Computed values

* K₂Li₄BiSb in Pmm2, -0.75% [001] uniaxial strain: M06-SX calculated minimum direct energy gap 1.047 eV